{"formula": "4H-carborundum", "case": "carbon–sulfur complex (C_Si–S_C), 4H polytype, charge +1, spin 1/2, on the hexagonal site of C and the quasi-cubic site of Si, about Cs symmetry, nucleus: Si with 4 C at 1.87 to 1.90 Å, 2.63 Å from the atom with the most spin", "xc": "r2SCAN on HSE06 geometries", "remark": "the isotropic part lacks core polarization", "²⁹Si a_iso [MHz]": -37.1, "anisotropic ²⁹Si hyperfine constant b (A∥ = a + 2b) [MHz]": -2.28}